First-principles data

With r²SCAN ΔSCF, we obtain for a Zn atom (neighbours O at 1.99, 2.02 and 2.16 Å; H at 1.72 and 1.96 Å; nearest metal In at 2.87 Å; 1.72 Å from the defect) at an O vacancy holding two H (charge 0; as two H on metals; the missing O was bonded to 3 In and 1 Zn; nearest metals In at 1.8 Å, Zn at 2.0 Å, In at 2.2 Å, In at 2.6 Å and Ga at 3.5 Å) in amorphous InGaZnO4 (remark: not checked against measurements; a learned potential made the glass; includes a lasting rearrangement of the glass) a Zn 2p core-level shift (CLS) from the mean Zn binding energy in the pristine film of 0.65 eV.
Calculations on a Zn atom (with a share of the trapped electrons; neighbours O at 1.97, 1.97 and 2.17 Å; nearest metal Zn at 2.53 Å; 2.25 Å from the defect) at an O vacancy (charge 0; the missing O was bonded to 4 Zn; nearest metals Zn at 1.5 Å, Zn at 1.6 Å, Zn at 2.3 Å, Zn at 2.4 Å and Zn at 3.6 Å) in Ga-Zn-O in the amorphous phase (Ga:Zn at. ratio 1:5) with LAK ΔSCF on r²SCAN geometries (remark: not checked against measurements; a learned potential made the glass) yield a Zn 2p core-level shift (CLS) from the mean Zn binding energy in the pristine film of 0.14 eV.
Calculations on Ag_Zn–S_O in B4 zinc monoxide (charge -1, atom: Zn with 3 O at 1.97 to 1.98 Å and 1 S at 2.22 Å, 2.2 Å from the defect) with PBEsol ΔSCF on r²SCAN geometries (remark: such values missed their lab check, which had only other elements) yield a Zn 2p core-level shift (CLS) referenced to the ideal bulk crystal of -0.26 eV.
With HSE06 ΔSCF on r²SCAN geometries, we obtain for a Zn atom (neighbours O at 1.80, 1.87 and 2.01 Å; nearest metal In at 2.81 Å; 2.45 Å from the defect) at an O vacancy (charge +2; the missing O was bonded to 3 In and 1 Zn; nearest metals In at 2.1 Å, In at 2.2 Å, Zn at 2.4 Å, In at 2.8 Å and Zn at 3.5 Å) in amorphous 1:1:2 indium-gallium-zinc oxide (remark: not checked against measurements; a learned potential made the glass; includes a lasting rearrangement of the glass; without the cell's charged background, about 0.2 eV higher per unit of positive charge) a Zn 2p core-level shift (CLS) from the mean Zn binding energy in the pristine film of 0.70 eV.